First-principles data

Crystal & Symmetry & Method & Heat of formation [eV/atom] \\
\hline
CaLaFeVO6 & Pc & r2SCAN+U & -2.88 \\